Computed values

Task: estimate the RPBE against the same mixture result for trigonal PbSnTe4 (P3m1) (compare: mixture).
Answer: RPBE energy relative to the mixture of competing phases 133 meV/atom

Q: What does RPBE against the same mixture give for cubic ScIr3B (Pm-3m) (compare: mixture)?
A: The RPBE energy relative to the mixture of competing phases is 70 meV/atom.

Q: What does RPBE against the same mixture give for rhombohedral LuHg8Ga (R-3m) (compare: mixture)?
A: The RPBE energy relative to the mixture of competing phases is 257 meV/atom.

Task: estimate the RPBE against the same mixture result for CaY5As4 (P-3m1) (compare: mixture).
Answer: RPBE energy relative to the mixture of competing phases 39 meV/atom

Q: What does RPBE against the same mixture give for rhombohedral ordered NaMgBr1.5Cl1.5 (R3) (compare: mixture)?
A: The RPBE energy relative to the mixture of competing phases is 69 meV/atom.

Task: estimate the RPBE against the same mixture result for orthorhombic TaVH3 (Cmme) (compare: mixture).
Answer: RPBE energy relative to the mixture of competing phases 59 meV/atom

Task: estimate the RPBE against the same mixture result for orthorhombic LuY2BeB5 (Amm2) (compare: mixture).
Answer: RPBE energy relative to the mixture of competing phases 59 meV/atom

Task: estimate the RPBE against the same mixture result for tetragonal CuGe2P2 (I41/amd) (compare: mixture).
Answer: RPBE energy relative to the mixture of competing phases 45 meV/atom